DFT results

Within DD-PBE0 on HSE06 geometries, the Y_Al-V_Al complex in aluminum nitride (charge -2, spin 1/2, about Cs symmetry, nucleus: N with 4 Al at 1.87 to 2.23 Å, 2.82 Å from the atom with the most spin) is found to have an isotropic part of the nitrogen-14 hyperfine tensor of 9.61 MHz, a nitrogen-14 anisotropic hyperfine parameter (A∥ − a)/2 of 3.19 MHz, a CQ(¹⁴N) of 0.43 MHz and a net spin within the atom's Voronoi cell of 0.059 electrons.